Computed values

According to r2SCAN, an H atom (neighbours Ga at 1.60 Å (which has 4 O), Zn at 1.79 Å (3 O); nearest O at 2.38 and 2.43 Å) at an O vacancy holding two H (charge 0; as two H on metals; the missing O was bonded to 2 Ga and 2 Zn; nearest metals Zn at 1.7 Å, Ga at 2.0 Å, Ga at 2.2 Å, Zn at 2.4 Å and Zn at 3.5 Å) in amorphous Ga-Zn mixed oxide with a molar Ga-to-Zn ratio of 2:1 (remark: such values missed their lab check, which had only other elements; a learned potential made the glass) has a ²H NMR quadrupolar coupling parameter C_Q of 0.090 MHz and an EFG asymmetry parameter η of 0.03.